DFT results

r²SCAN with HSE06 band edges run on YAG (YAG), substitutional Ta impurity at the Al site, Wyckoff 16a site, 6-fold coordinated by O, mean neighbour distance 1.92 Å (remark: such peaks were too low in GaN) finished: Eem (radiative h⁺ capture, initial charge +1) = 3.47 eV
r²SCAN with HSE06 band edges run on boron carbide in Cm, #8, substitutional O impurity at the C site, Wyckoff 2a site, 4-fold coordinated by B, mean neighbour distance 1.56 Å (remark: such peaks were too low in GaN) finished: PL peak position for radiative electron capture by the +2 charge state = 2.21 eV